Calculated properties

Within DD-RSH-CAM, interstitial Co in Ge4Se3S (P-1) (an ordered alloy) (remark: this charge state isn't settled) is found to have a distance between Co and its nearest neighbor S in the +2 charge state of 2.36 Å, a distance between Co and its nearest neighbor S in the +1 charge state of 2.31 Å, a distance between Co and its nearest neighbor S in the 0 charge state of 2.35 Å and a distance between Co and its nearest neighbor S in the -1 charge state of 2.33 Å.